First-principles data

Crystal	Method	G [GPa]	Young modulus [GPa]
o-MoRuP	r2SCAN+rVV10	127	332